Computed values

compound	system	functional	remark	atoms-in-molecules (AIM) charge on Au [e]	total spin magnetic moment [μ_B]
an extra Au atom in amorphous SiO2	charge 0, mean over cells' lowest sites	r²SCAN	a learned potential made the glass	0.03	1